{"formula": "trigonal K2AgIrCl6", "sg": "#164", "case": "-0.5% axial strain in the [1-100] direction", "xc": "MACE-MPA-0 (machine-learned potential)", "remark": "without LO-TO splitting", "highest phonon wavenumber at q = 0 (without LO–TO splitting) [cm⁻¹]": 300}
{"formula": "rhombohedral Ag2SnSb", "sg": "#160", "xc": "DFT-PBEsol", "remark": "without LO-TO splitting", "highest phonon wavenumber at q = 0 (without LO–TO splitting) [cm⁻¹]": 135}